Relaxed structures from a DFT study of a free-standing (101) film of 5 cation layers cut from tetragonal (P42/nmc) HfO2; indexed on a 3.6 × 3.6 × 5.2 Å cell, with 1 × (3 O replaced by 2 N) on each face per 45 Å² cell

They can include metastable forms, forms that only their symmetry keeps from distorting, and reference structures, such as a clean host or a free molecule. Many lattices were held, and may come from another functional. Learned potentials proposed many of the starting structures, and made any amorphous part.

A film (20 Hf, 4 N and 34 O atoms), relaxed in r2SCAN+rVV10:
58
Lattice="7.1306 0 0 3.5653 6.2695 0 0 0 27.4" pbc="T T F"
O 6.954 0.246 6.982
O 3.499 1.136 7.063
O 5.161 3.37 7.133
O 8.923 3.576 7.142
Hf 3.543 4.553 7.69
Hf 1.673 1.228 7.84
Hf 5.334 1.338 7.804
Hf 7.04 4.297 7.989
O 7.11 2.318 8.425
N 5.389 5.544 8.491
O 8.562 5.715 8.639
O 3.214 4.026 9.594
O 5.177 1.859 9.824
N 1.944 1.533 9.918
O 7.061 4.24 10.038
Hf 7.229 2.227 10.612
Hf 8.921 5.337 10.646
Hf 5.471 5.701 10.575
O 7.055 0.118 10.765
Hf 3.546 2.423 10.886
O 3.75 0.202 11.362
O 8.854 3.536 11.686
O 4.91 3.95 11.662
O 6.661 2.048 12.573
O 5.314 6.248 12.915
O 3.514 2.288 13.008
O 9.113 5.775 13.057
Hf 5.388 3.445 13.545
Hf 3.679 0.288 13.574
Hf 9.107 3.716 13.736
Hf 7.194 0.493 13.872
O 7.121 4.423 13.87
O 3.785 4.52 14.411
O 1.374 1.991 14.623
O 5.333 1.648 14.696
O 3.199 0.184 15.576
O 8.908 4.143 15.916
O 7.202 0.35 15.972
O 5.516 3.88 16.227
Hf 1.88 1.547 16.543
Hf 5.526 1.814 16.733
Hf 3.62 4.636 16.692
Hf 7.216 4.852 16.843
N 3.541 2.509 17.362
O 8.741 6.167 17.43
O 7.403 2.554 17.523
O 5.503 6.099 17.762
O 3.402 4.793 18.775
O 5.495 1.766 18.917
O 7.418 4.718 18.917
Hf 8.972 6.1 19.419
Hf 3.733 2.807 19.544
Hf 7.115 2.807 19.707
Hf 5.421 5.781 19.758
O 7.31 0.645 20.24
O 3.56 0.671 20.182
O 1.889 3.026 20.31
N 5.396 3.842 20.418

A film (20 Hf, 4 N and 34 O atoms), relaxed in r2SCAN+rVV10:
58
Lattice="7.1306 0 0 3.5653 6.2695 0 0 0 27.4" pbc="T T F"
N 3.462 0.256 6.995
O 7.053 1.026 7.059
O 8.745 3.434 7.147
O 5.346 3.492 7.141
Hf 7.053 4.568 7.637
Hf 1.801 1.317 7.746
Hf 5.189 1.274 7.767
Hf 3.476 4.301 7.963
O 3.528 2.374 8.453
O 8.988 5.553 8.549
O 4.991 5.675 8.602
O 6.827 4.071 9.588
O 1.623 1.777 9.836
N 5.494 1.52 9.91
O 3.46 4.274 10.023
Hf 3.661 2.243 10.595
Hf 5.354 5.378 10.603
Hf 9.05 5.717 10.66
O 3.504 0.116 10.846
Hf 7.113 2.431 10.848
O 0.181 0.198 11.38
O 8.496 3.933 11.648
O 5.286 3.583 11.659
O 3.107 2.073 12.568
O 8.889 6.223 12.882
O 7.07 2.296 12.977
O 5.508 5.793 13.108
Hf 8.94 3.451 13.545
Hf 7.233 0.313 13.627
Hf 5.534 3.726 13.717
Hf 3.625 0.503 13.805
O 3.544 4.41 13.931
O 7.346 4.544 14.379
O 4.968 1.963 14.579
O 1.752 1.682 14.695
O 6.762 0.163 15.604
O 3.614 0.373 15.915
O 5.391 4.073 15.925
O 8.976 3.873 16.293
Hf 5.381 1.581 16.531
Hf 2.033 1.791 16.743
Hf 7.16 4.746 16.685
Hf 3.641 4.756 16.863
O 7.061 2.463 17.385
O 5.205 6.116 17.406
N 3.815 2.571 17.516
O 8.977 6.104 17.751
O 6.882 4.715 18.744
O 1.808 1.752 18.901
O 3.777 4.764 18.946
Hf 5.351 6.092 19.417
Hf 3.506 2.784 19.642
Hf 7.243 2.809 19.603
Hf 8.949 5.776 19.747
O 3.67 0.613 20.197
O 7.063 0.676 20.212
O 5.385 3.019 20.328
N 8.885 3.834 20.405
